Relaxed structures from a DFT study of interstitial In near the interface of amorphous HfO2 on amorphous In3GaZn2O8

They can include metastable forms and reference structures, such as a clean host or a free molecule. Learned potentials proposed many of the starting structures, and made any amorphous part.

A periodic cell (Ga10Hf40In31O160Zn20, charge +2, net moment 1 μB), relaxed in r2SCAN:
261
Lattice="11 0 0 0 11 0 0 0 26.6804" pbc="T T T"
In 1.728 9.239 0.282
O 4.355 5.699 0.353
O 5.063 10.982 0.516
Ga 0.85 4.075 0.747
O 3.474 8.235 0.745
In 9.623 1.833 0.947
O 10.525 5.39 0.925
Zn 5.058 1.86 1.053
O 0.404 7.781 1.143
O 6.993 5.298 1.449
Zn 6.916 7.39 1.434
O 7.419 9.622 1.486
O 8.865 7.333 1.612
In 9.63 9.382 1.8
O 0.585 2.611 1.917
O 0.72 10.193 1.936
In 1.871 0.943 2.018
O 1.944 5.027 2.016
In 4.866 9.489 1.967
In 3.664 6.484 2.125
Zn 7.227 0.415 2.213
In 8.885 5.26 2.329
O 3.568 2.152 2.396
Ga 0.738 6.446 2.411
O 9.246 0.395 2.466
O 6.399 2.26 2.491
Zn 5.906 4.107 2.457
O 9.138 3.197 2.739
O 5.391 7.596 2.776
O 3.148 10.399 2.959
Zn 3.022 3.774 3.296
O 2.124 7.308 3.327
O 4.59 5.001 3.499
O 5.814 10.706 3.528
O 10.531 5.881 3.68
In 1.577 9.227 3.739
Zn 4.291 0.876 3.782
Zn 7.749 2.416 3.909
In 10.988 3.416 3.943
O 10.297 9.087 3.91
O 0.716 1.294 4.229
O 7.917 5.645 4.229
In 9.99 0.135 4.495
In 5.804 6.577 4.646
In 9.268 7.378 4.666
O 1.87 3.823 4.845
O 8.053 0.71 4.907
O 7.309 8.089 4.922
In 6.681 9.959 5.285
O 3.544 1.35 5.447
O 7.067 3.114 5.61
O 9.812 3.663 5.63
O 3.889 6.883 5.719
Ga 8.118 4.653 5.819
O 1.913 9.226 5.808
In 1.589 1.371 6.173
In 2.624 5.252 6.162
O 6.333 5.483 6.335
O 4.796 9.706 6.378
O 10.768 0.096 6.503
O 9.947 7.967 6.549
Ga 3.427 8.437 6.555
Zn 5.5 3.608 6.777
Ga 4.298 0.431 6.854
In 7.673 1.485 6.889
Zn 0.351 9.22 6.954
O 7.564 10.406 7.135
O 5.607 1.607 7.349
O 8.832 5.341 7.434
O 1.014 5.56 7.399
O 3.803 4.166 7.45
In 10.579 4.008 7.646
O 2.785 0.436 7.895
O 0.882 2.323 7.936
Ga 9.218 7.064 7.921
O 9.097 2.369 8.054
Zn 6.452 6.057 8.119
O 2.948 8.08 8.358
In 10.338 0.628 8.502
O 7.598 7.561 8.719
O 6.349 4.094 8.778
Zn 1.46 6.689 8.91
O 0.554 9.756 8.894
In 7.115 9.667 8.973
Zn 5.463 1.419 9.327
O 10.5 7.08 9.293
Zn 2.141 2.093 9.389
In 2.691 9.926 9.358
In 4.342 4.48 9.463
O 5.155 10.464 9.47
O 7.309 1.321 9.72
O 5.283 6.474 9.712
O 9.088 10.109 9.658
In 8.047 3.398 9.754
O 10.064 4.29 9.798
O 4.012 2.467 9.941
O 2.641 5.579 10.151
Ga 10.449 8.827 10.208
O 10.394 1.313 10.446
In 3.665 7.325 10.748
O 2.257 0.429 10.794
Ga 9.789 5.921 10.78
O 1.556 7.943 10.904
In 6.956 7.069 10.952
O 6.855 9.154 11.131
In 8.509 0.627 11.233
O 1.682 2.975 11.213
O 7.97 5.274 11.155
O 9.126 7.646 11.26
O 3.816 9.295 11.324
Ga 5.409 10.248 11.413
Zn 0.509 0.355 11.695
In 10.63 3.088 11.661
O 8.536 2.739 11.806
In 3.653 2.1 12.011
O 10.689 9.622 11.974
In 2.008 4.873 12.085
O 5.499 0.965 12.221
O 4.011 4.169 12.157
O 10.87 5.286 12.177
O 5.188 6.838 12.426
Zn 2.67 10.401 12.404
Zn 8.073 4.271 12.917
In 1.177 8.282 12.978
In 8.98 8.777 13.022
O 10.813 1.448 13.127
O 8.158 10.808 13.096
Ga 4.991 5.2 13.267
O 5.346 9.822 13.51
O 2.765 0.947 13.618
O 2.164 6.441 13.581
O 6.395 4.173 13.771
O 1.138 3.828 13.905
O 10.502 7.508 13.947
Zn 5.811 7.967 13.933
O 7.636 7.593 13.995
Hf 6.346 0.463 14.224
O 9.253 4.603 14.409
Hf 0.04 5.59 14.421
Zn 9.623 0.697 14.629
Hf 1.095 1.976 14.711
In 3.64 9.927 14.815
O 4.369 5.34 15.036
O 5.222 1.974 15.07
O 1.98 8.605 15.073
O 0.34 10.932 15.341
O 7.943 0.337 15.509
Zn 8.345 6.747 15.539
Hf 3.014 6.791 15.555
O 4.707 8.106 15.581
O 10.361 2.386 15.663
Hf 5.862 3.905 15.759
O 1.467 5.636 16.042
O 5.469 10.662 15.987
O 2.41 2.422 16.209
O 10.013 5.961 16.289
O 7.507 2.786 16.368
Hf 9.242 3.908 16.442
O 7.034 5.429 16.358
O 2.859 10.809 16.494
Hf 1.058 9.779 16.744
Hf 4.249 1.31 16.835
O 7.63 7.943 17.021
Hf 5.801 8.911 17.221
O 4.669 3.405 17.306
Hf 7.811 0.969 17.411
O 10.747 8.245 17.446
O 2.498 7.61 17.463
O 0.036 4.054 17.658
O 9.53 10.66 17.684
Hf 0.599 6.371 17.79
Hf 1.91 3.296 17.942
O 5.892 1.254 18.227
O 8.588 4.611 18.245
Hf 7.074 5.993 18.346
O 5.277 7.332 18.324
O 9.203 2.04 18.358
Hf 8.986 8.801 18.38
O 4.494 9.816 18.53
O 7.187 10.048 18.452
O 1.199 10.644 18.57
O 3.314 1.897 18.674
O 2.121 5.088 18.822
O 0.843 2.103 19.186
Hf 10.428 0.525 19.349
O 5.944 4.805 19.326
Hf 5.207 2.99 19.441
Hf 3.533 8.079 19.354
Hf 9.998 3.652 19.514
O 8.306 7.175 19.498
O 10.628 5.83 19.567
O 1.423 7.664 19.79
Hf 2.463 0.649 20.105
O 9.95 9.461 20.054
Hf 5.857 10.661 20.053
O 6.804 2.401 20.463
O 4.49 1.006 20.703
Hf 1.49 5.736 20.727
O 3.607 6.544 20.658
O 2.701 9.664 20.716
O 9.781 1.924 20.799
O 8.653 4.502 20.765
O 5.095 9.017 20.939
O 0.618 0.15 21.076
O 4.29 3.663 21.147
O 0.436 3.972 21.105
Hf 9.257 6.339 21.202
Hf 0.681 9.04 21.237
O 7.353 10.64 21.329
O 2.283 1.909 21.721
O 0.074 6.951 21.938
Hf 7.449 3.427 21.995
Hf 0.306 2.117 22.141
O 7.989 7.618 22.102
Hf 4.4 5.473 22.232
O 6.409 5.169 22.402
O 2.263 5.625 22.584
Hf 3.898 9.104 22.599
Hf 4.129 2.124 22.663
Hf 8.188 9.534 22.674
O 1.95 8.543 22.834
O 10.197 9.379 22.829
O 4.181 0.005 23.111
O 8.858 5.39 23.118
O 6.167 2.319 23.252
O 8.857 2.619 23.31
O 4.795 7.338 23.285
O 4.028 4.028 23.627
O 0.598 0.653 23.761
O 0.429 3.23 23.848
Hf 7.245 6.582 23.826
Hf 1.345 6.858 23.878
O 7.259 8.646 24.276
O 8.598 10.927 24.268
O 3.205 1.811 24.562
Hf 9.716 4.188 24.562
Hf 7.491 1.706 24.721
Hf 10.486 10.236 24.72
O 6.118 0.17 24.93
O 10.921 5.891 24.932
O 3.735 9.169 24.866
O 5.745 5.766 25.01
O 2.796 6.28 25.094
Hf 4.115 0.092 25.265
Hf 1.176 1.871 25.306
O 0.579 8.489 25.26
O 8.061 3.493 25.55
O 8.383 6.269 25.528
Hf 3.878 4.285 25.603
Hf 4.479 7.357 25.614
Hf 7.268 9.871 26.086
O 10.833 0.55 26.234
O 10.61 3.117 26.215
O 9.28 9.137 26.23
O 5.327 3.099 26.304
O 2.188 3.486 26.302
Zn 6.769 4.69 26.323
Hf 10.026 7.103 26.369
O 2.381 0.293 26.521
O 6.036 8.266 26.57
O 7.904 0.941 26.675

A periodic cell (Ga10Hf40In31O160Zn20, net moment 1 μB), relaxed in r2SCAN:
261
Lattice="11 0 0 0 11 0 0 0 26.6804" pbc="T T T"
O 4.357 5.674 0.346
In 1.733 9.222 0.29
O 5.059 10.957 0.502
Ga 0.845 4.062 0.743
O 3.485 8.214 0.732
In 9.61 1.822 0.944
O 10.516 5.37 0.913
Zn 5.061 1.835 1.056
O 0.415 7.75 1.128
O 6.988 5.28 1.445
Zn 6.916 7.375 1.426
O 7.414 9.611 1.474
O 8.866 7.32 1.576
In 9.634 9.364 1.803
O 0.574 2.598 1.9
O 0.726 10.166 1.931
O 1.942 5.011 2.013
In 4.863 9.48 1.974
In 1.85 0.93 2.067
In 3.671 6.463 2.121
Zn 7.241 0.385 2.259
In 8.883 5.261 2.33
O 3.566 2.137 2.388
Ga 0.745 6.436 2.416
O 9.253 0.378 2.458
O 6.402 2.241 2.48
Zn 5.914 4.093 2.482
O 9.132 3.192 2.718
O 5.398 7.583 2.76
O 3.152 10.384 2.966
Zn 3.026 3.753 3.311
O 2.135 7.298 3.322
O 4.585 4.993 3.503
O 5.819 10.685 3.533
O 10.533 5.871 3.677
Zn 4.305 0.867 3.783
In 1.583 9.214 3.771
Zn 7.756 2.425 3.905
In 10.98 3.414 3.937
O 10.302 9.069 3.901
O 0.735 1.283 4.198
O 7.908 5.656 4.214
In 10.005 0.12 4.506
In 5.805 6.592 4.652
In 9.28 7.377 4.704
O 8.062 0.717 4.891
O 1.87 3.793 4.863
O 7.313 8.096 4.928
In 6.692 9.966 5.315
O 3.572 1.375 5.438
O 7.058 3.132 5.591
O 9.796 3.669 5.618
O 3.905 6.908 5.731
Ga 8.108 4.671 5.811
O 1.933 9.215 5.832
In 1.607 1.451 6.154
In 2.635 5.265 6.153
O 6.332 5.494 6.34
O 4.806 9.736 6.4
O 10.804 0.136 6.501
O 9.953 8.039 6.564
Ga 3.45 8.452 6.596
Zn 5.5 3.63 6.798
Ga 4.316 0.47 6.864
In 7.693 1.514 6.872
Zn 0.385 9.262 6.99
O 7.603 10.437 7.142
O 5.631 1.641 7.355
O 8.848 5.408 7.39
O 1.005 5.604 7.352
O 3.798 4.195 7.467
In 10.569 4.053 7.634
O 2.8 0.518 7.898
O 0.885 2.384 7.916
Ga 9.218 7.127 7.932
O 9.1 2.406 8.054
Zn 6.459 6.095 8.12
O 2.96 8.124 8.404
In 10.352 0.649 8.502
O 7.593 7.603 8.721
O 6.355 4.129 8.781
Zn 1.441 6.72 8.869
O 0.618 9.812 8.914
In 7.168 9.73 8.999
Zn 5.492 1.463 9.338
O 10.507 7.112 9.285
Zn 2.145 2.182 9.366
In 2.743 10.031 9.378
O 5.174 10.514 9.448
In 4.344 4.535 9.484
O 7.337 1.317 9.729
O 5.279 6.513 9.706
O 9.155 10.125 9.672
In 8.046 3.42 9.752
O 10.045 4.35 9.78
O 4.028 2.513 9.918
O 2.619 5.653 10.129
Ga 10.586 8.838 10.276
O 10.434 1.365 10.429
In 3.626 7.399 10.682
Ga 9.781 5.976 10.781
O 2.3 0.491 10.868
In 6.949 7.115 10.952
O 1.439 7.984 10.959
O 1.676 3.093 11.147
O 6.861 9.199 11.128
In 8.572 0.646 11.237
O 7.96 5.32 11.159
O 9.138 7.691 11.264
O 3.795 9.34 11.257
Ga 5.392 10.271 11.399
In 10.634 3.155 11.618
Zn 0.544 0.42 11.713
O 8.536 2.777 11.784
In 3.632 2.17 11.974
O 10.668 9.721 12.021
O 4.005 4.251 12.103
In 1.995 4.971 12.079
O 5.46 0.978 12.23
O 10.85 5.331 12.18
O 5.19 6.862 12.424
Zn 2.696 10.46 12.523
Zn 8.069 4.3 12.903
In 8.988 8.819 13.022
O 10.767 1.543 13.091
In 1.232 8.421 13.081
O 8.145 10.862 13.103
Ga 4.999 5.222 13.256
O 5.339 9.807 13.488
O 2.695 1.207 13.568
O 2.129 6.494 13.644
O 6.386 4.162 13.761
O 1.12 3.904 13.889
Zn 5.798 7.979 13.925
O 7.635 7.644 14.006
O 10.512 7.579 13.959
Hf 6.298 0.428 14.202
O 9.22 4.704 14.405
Hf 0.048 5.661 14.425
Zn 9.568 0.767 14.579
Hf 1.094 2.042 14.641
In 3.499 9.775 14.816
O 4.366 5.299 15.029
O 5.214 1.957 15.075
O 0.301 10.986 15.234
O 1.832 8.476 15.436
O 7.906 0.303 15.514
Zn 8.347 6.729 15.501
O 10.297 2.419 15.63
Hf 3.006 6.723 15.645
O 4.689 8.063 15.597
Hf 5.844 3.877 15.748
O 5.398 10.622 15.969
O 1.459 5.543 16.078
O 2.373 2.403 16.204
O 10.027 5.978 16.31
O 7.502 2.777 16.379
Hf 9.227 3.936 16.41
O 7.043 5.405 16.352
O 2.783 10.796 16.469
Hf 0.897 9.876 16.721
Hf 4.2 1.268 16.79
O 7.65 7.932 17.007
Hf 5.816 8.904 17.198
O 4.644 3.376 17.295
Hf 7.802 0.956 17.389
O 10.79 8.204 17.515
O 2.656 7.291 17.612
O 9.643 10.598 17.622
O 0.005 4.012 17.667
Hf 0.626 6.327 17.816
Hf 1.874 3.243 17.942
O 5.875 1.225 18.195
O 8.585 4.562 18.251
Hf 7.083 5.966 18.336
O 9.186 1.955 18.405
O 5.358 7.332 18.355
Hf 9.008 8.76 18.364
O 7.229 10.054 18.431
O 4.512 9.776 18.528
O 1.198 10.633 18.604
O 3.293 1.849 18.661
O 2.101 4.973 18.899
O 0.813 2.077 19.217
O 5.944 4.763 19.294
Hf 10.416 0.476 19.377
Hf 5.187 2.955 19.407
Hf 3.573 8.016 19.358
Hf 9.987 3.605 19.514
O 8.333 7.14 19.484
O 10.632 5.786 19.581
O 1.433 7.619 19.819
Hf 5.872 10.654 20.034
Hf 2.458 0.608 20.103
O 9.932 9.441 20.067
O 6.79 2.351 20.431
O 4.488 0.976 20.692
Hf 1.487 5.686 20.746
O 3.633 6.499 20.669
O 2.716 9.627 20.719
O 9.766 1.884 20.828
O 8.641 4.469 20.764
O 5.13 9.014 20.954
O 0.623 0.112 21.096
O 4.31 3.633 21.145
O 0.398 3.946 21.142
Hf 9.264 6.301 21.201
Hf 0.693 9.001 21.238
O 7.369 10.629 21.314
O 2.282 1.89 21.712
Hf 7.435 3.374 21.965
O 0.073 6.923 21.953
Hf 0.305 2.088 22.145
O 7.989 7.591 22.081
Hf 4.413 5.439 22.241
O 6.421 5.131 22.395
O 2.271 5.595 22.596
Hf 3.912 9.082 22.59
Hf 4.123 2.095 22.655
Hf 8.2 9.508 22.65
O 1.96 8.514 22.833
O 10.205 9.346 22.83
O 8.872 5.383 23.116
O 4.172 10.984 23.104
O 6.161 2.282 23.233
O 8.844 2.604 23.302
O 4.811 7.311 23.278
O 4.03 3.995 23.627
O 0.603 0.628 23.766
Hf 7.25 6.561 23.817
O 0.424 3.2 23.851
Hf 1.346 6.836 23.88
O 8.601 10.91 24.244
O 7.274 8.626 24.255
O 3.202 1.789 24.557
Hf 9.713 4.166 24.555
Hf 7.489 1.682 24.711
Hf 10.484 10.212 24.719
O 6.116 0.144 24.915
O 10.926 5.864 24.93
O 3.751 9.143 24.852
O 5.748 5.736 24.999
O 2.801 6.258 25.089
Hf 4.11 0.069 25.261
Hf 1.174 1.843 25.316
O 0.583 8.467 25.255
O 8.054 3.474 25.538
O 8.385 6.247 25.515
Hf 3.879 4.257 25.602
Hf 4.486 7.333 25.609
Hf 7.27 9.855 26.078
O 10.823 0.528 26.23
O 10.603 3.097 26.205
O 9.279 9.119 26.216
O 5.326 3.065 26.289
O 2.182 3.473 26.293
Zn 6.766 4.665 26.325
Hf 10.026 7.084 26.364
O 2.376 0.269 26.504
O 6.054 8.235 26.541
O 7.907 0.919 26.648

A periodic cell (Ga10Hf40In31O160Zn20, charge +1), relaxed in r2SCAN:
261
Lattice="11 0 0 0 11 0 0 0 26.6804" pbc="T T T"
In 1.732 9.229 0.282
O 4.369 5.691 0.353
O 5.059 10.979 0.517
Ga 0.855 4.07 0.746
O 3.482 8.229 0.741
In 9.62 1.832 0.945
O 10.53 5.385 0.929
Zn 5.063 1.854 1.061
O 0.406 7.776 1.142
O 7.002 5.294 1.446
Zn 6.92 7.384 1.43
O 7.417 9.62 1.483
O 8.868 7.331 1.604
In 9.633 9.379 1.797
O 0.595 2.608 1.919
O 0.726 10.188 1.933
In 1.876 0.938 2.023
O 1.951 5.03 2.005
In 4.871 9.49 1.969
In 3.669 6.484 2.12
Zn 7.232 0.411 2.221
In 8.891 5.262 2.335
O 3.577 2.144 2.407
Ga 0.742 6.443 2.412
O 9.251 0.392 2.461
O 6.418 2.266 2.478
Zn 5.912 4.11 2.461
O 9.149 3.197 2.734
O 5.396 7.596 2.769
O 3.151 10.394 2.961
Zn 3.032 3.775 3.293
O 2.128 7.309 3.322
O 4.596 5.007 3.496
O 5.815 10.711 3.528
O 10.531 5.893 3.681
In 1.573 9.226 3.74
Zn 4.281 0.863 3.807
Zn 7.755 2.433 3.909
In 0 3.408 3.947
O 10.296 9.09 3.903
O 0.728 1.288 4.229
O 7.913 5.657 4.223
In 9.99 0.138 4.495
In 5.802 6.593 4.649
In 9.268 7.385 4.673
O 1.878 3.853 4.828
O 8.055 0.725 4.896
O 7.309 8.107 4.907
In 6.684 9.974 5.295
O 3.548 1.348 5.47
O 7.062 3.134 5.603
O 9.808 3.668 5.615
O 3.887 6.914 5.708
Ga 8.115 4.668 5.816
O 1.913 9.257 5.802
In 1.592 1.335 6.188
In 2.629 5.272 6.161
O 6.333 5.505 6.337
O 4.8 9.727 6.375
O 10.759 0.101 6.499
O 9.945 7.992 6.545
Ga 3.425 8.464 6.562
Zn 5.504 3.632 6.807
Ga 4.312 0.445 6.895
In 7.678 1.506 6.883
Zn 0.358 9.229 6.967
O 7.584 10.427 7.128
O 5.618 1.636 7.352
O 8.846 5.37 7.406
O 1.012 5.583 7.381
O 3.808 4.216 7.467
In 10.583 4.027 7.635
O 2.788 0.444 7.917
O 0.885 2.338 7.914
Ga 9.213 7.091 7.923
O 9.104 2.394 8.039
Zn 6.429 6.093 8.122
O 2.927 8.112 8.345
In 10.325 0.634 8.504
O 7.591 7.584 8.706
O 6.343 4.126 8.779
Zn 1.45 6.724 8.894
O 0.563 9.79 8.884
In 7.151 9.698 8.982
Zn 5.491 1.455 9.344
O 10.497 7.1 9.278
Zn 2.131 2.12 9.384
In 2.671 9.949 9.402
O 5.202 10.506 9.436
In 4.331 4.523 9.494
O 7.34 1.344 9.714
In 8.046 3.427 9.746
O 5.27 6.51 9.714
O 9.118 10.123 9.663
O 10.05 4.331 9.774
O 4.016 2.496 9.908
O 2.622 5.649 10.153
Ga 10.534 8.833 10.255
O 10.422 1.348 10.429
O 2.276 0.464 10.848
Ga 9.782 5.961 10.774
In 3.643 7.366 10.764
O 1.475 8.022 10.902
In 6.95 7.1 10.955
O 1.675 3.067 11.149
O 7.96 5.306 11.147
O 6.858 9.177 11.128
In 8.549 0.651 11.233
O 3.804 9.334 11.242
O 9.131 7.677 11.254
Ga 5.398 10.263 11.387
In 10.632 3.139 11.62
Zn 0.529 0.403 11.721
O 8.536 2.775 11.782
In 3.643 2.156 11.971
O 10.654 9.7 11.993
O 4.018 4.237 12.091
In 1.996 4.936 12.093
O 5.472 0.971 12.212
O 10.853 5.322 12.169
O 5.181 6.854 12.429
Zn 2.692 10.452 12.511
Zn 8.071 4.292 12.905
In 8.982 8.811 13.015
O 10.767 1.533 13.093
In 1.231 8.417 13.059
O 8.138 10.849 13.091
Ga 4.994 5.21 13.262
O 5.325 9.807 13.484
O 2.705 1.189 13.56
O 2.139 6.495 13.615
O 6.389 4.163 13.761
O 1.121 3.897 13.884
O 10.515 7.576 13.94
Zn 5.801 7.981 13.93
O 7.633 7.619 13.984
Hf 6.299 0.427 14.203
O 9.226 4.694 14.399
Hf 0.044 5.66 14.419
Zn 9.572 0.768 14.584
Hf 1.1 2.033 14.647
In 3.507 9.78 14.815
O 4.361 5.295 15.027
O 5.216 1.956 15.069
O 0.307 10.987 15.234
O 1.844 8.483 15.417
O 7.91 0.306 15.505
Zn 8.338 6.729 15.502
O 10.31 2.421 15.632
Hf 3.007 6.729 15.643
O 4.694 8.064 15.595
Hf 5.85 3.876 15.751
O 5.405 10.623 15.967
O 1.453 5.556 16.063
O 2.379 2.407 16.202
O 10.022 5.979 16.302
O 7.507 2.777 16.375
Hf 9.232 3.936 16.413
O 7.041 5.406 16.354
O 2.788 10.8 16.464
Hf 0.903 9.875 16.721
Hf 4.206 1.269 16.793
O 7.653 7.937 17.002
Hf 5.819 8.905 17.201
O 4.652 3.374 17.296
Hf 7.807 0.956 17.388
O 10.795 8.205 17.508
O 2.655 7.295 17.606
O 9.645 10.6 17.62
O 0.009 4.02 17.666
Hf 0.626 6.326 17.812
Hf 1.876 3.243 17.944
O 5.881 1.226 18.196
O 8.587 4.563 18.253
Hf 7.083 5.967 18.339
O 9.189 1.959 18.402
O 5.359 7.332 18.355
Hf 9.012 8.762 18.362
O 7.232 10.054 18.432
O 4.513 9.778 18.529
O 1.202 10.637 18.6
O 3.297 1.851 18.661
O 2.104 4.976 18.896
O 0.816 2.081 19.219
O 5.948 4.762 19.301
Hf 10.419 0.478 19.375
Hf 5.191 2.955 19.41
Hf 3.575 8.017 19.359
Hf 9.988 3.609 19.515
O 8.334 7.144 19.484
O 10.634 5.791 19.583
O 1.437 7.622 19.819
Hf 5.876 10.656 20.035
Hf 2.462 0.61 20.103
O 9.939 9.442 20.064
O 6.793 2.349 20.435
O 4.491 0.978 20.695
Hf 1.49 5.691 20.746
O 3.634 6.5 20.671
O 2.718 9.63 20.723
O 9.769 1.888 20.829
O 8.647 4.474 20.773
O 5.13 9.017 20.956
O 0.626 0.117 21.096
O 0.404 3.949 21.144
O 4.318 3.635 21.153
Hf 9.266 6.309 21.2
Hf 0.695 9.005 21.238
O 7.372 10.632 21.317
O 2.286 1.892 21.714
Hf 7.433 3.377 21.966
O 0.076 6.928 21.955
Hf 0.309 2.092 22.14
O 7.99 7.598 22.086
Hf 4.416 5.442 22.243
O 6.425 5.138 22.402
O 2.273 5.599 22.6
Hf 3.912 9.089 22.589
Hf 4.125 2.099 22.656
Hf 8.198 9.514 22.657
O 1.959 8.52 22.839
O 10.203 9.355 22.835
O 8.879 5.396 23.127
O 4.184 10.988 23.111
O 6.164 2.288 23.245
O 8.841 2.613 23.309
O 4.806 7.32 23.287
O 4.033 4 23.635
O 0.607 0.632 23.769
Hf 7.255 6.567 23.817
O 0.423 3.204 23.855
Hf 1.349 6.84 23.879
O 7.273 8.63 24.267
O 8.599 10.915 24.259
O 3.201 1.789 24.561
Hf 9.716 4.174 24.556
Hf 7.491 1.693 24.718
Hf 10.486 10.221 24.717
O 6.12 0.153 24.93
O 10.93 5.872 24.941
O 3.741 9.154 24.864
O 5.752 5.748 25.003
O 2.803 6.266 25.1
Hf 4.116 0.077 25.265
Hf 1.177 1.855 25.31
O 0.582 8.475 25.261
O 8.385 6.257 25.53
O 8.068 3.477 25.558
Hf 3.884 4.273 25.607
Hf 4.488 7.344 25.606
Hf 7.275 9.859 26.079
O 10.829 0.541 26.234
O 10.616 3.112 26.22
O 9.284 9.128 26.229
O 5.332 3.085 26.303
O 2.196 3.471 26.304
Zn 6.779 4.682 26.322
Hf 10.029 7.091 26.369
O 2.382 0.28 26.524
O 6.046 8.254 26.56
O 7.908 0.928 26.668
